DFT results

compound  system  method  remark  log10 of the gas-surface reaction rate per open site in s⁻¹ at 1 Torr and 25 °C, gas phase as the initial state  log10 of the gas-surface reaction rate per open site in s⁻¹ at 1 Torr and 250 °C, gas phase as the initial state  log10 of the gas-surface reaction rate per open site in s⁻¹ at 1 Torr and 600 °C, gas phase as the initial state
silicon (100)-(2×1) with a single chlorine on each dimer atom  etch step (*Si)SiCl3 + Cl(g) → *Si• + SiCl4(g) (Cl• breaking the last Si-Si back bond; once the site has reacted with 2 Cl2), 1.18 nm² cell  transition-state theory on RPBE//r2SCAN+rVV10  r2SCAN+rVV10 missed its lab check on barriers; includes the strain of a crowded layer; semilocal DFT tends to lower or remove radicals' barriers; without the halogen atom's spin-orbit coupling  -1.5  1.0  2.4